Computed values

crystal; space group; theory; number of 5p electrons per barium atom in filled states; barycentre of the filled part of the Ba 5p band referenced to the Fermi energy [eV]; number of 4d electrons per palladium atom in filled states; barycentre of the filled part of the Pd 4d band referenced to the Fermi energy [eV]; number of 5s electrons per tin atom in filled states; barycentre of the filled part of the Sn 5s band referenced to the Fermi energy [eV]
BaPd4Sn12; Im-3; DFT (r2SCAN); 6.0; -13.74; 9.3; -3.53; 1.5; -6.94